AlClO [Pca2₁]; r2SCAN+rVV10; vibrational contribution to the free energy at 50 K 70 meV per atom; vibrational contribution to the free energy at 100 K 68 meV per atom; vibrational contribution to the free energy at 200 K 56 meV per atom; vibrational contribution to the free energy at 298 K 37 meV per atom; vibrational contribution to the free energy at 600 K -56 meV per atom; vibrational contribution to the free energy at 1000 K -234 meV per atom
Bi₄Ir₆O₁₉ [I23]; r²SCAN; vibrational contribution to the free energy at 50 K 62 meV per atom; vibrational contribution to the free energy at 100 K 59 meV per atom; vibrational contribution to the free energy at 200 K 46 meV per atom; vibrational contribution to the free energy at 298 K 26 meV per atom; vibrational contribution to the free energy at 600 K -73 meV per atom; vibrational contribution to the free energy at 1000 K -259 meV per atom